Simulation summary

(100) Si3GeSn2 surface in Imm2, 4.1 Å film, hydrogen-capped / DFT (PBEsol) / electron affinity χ: 3.47 eV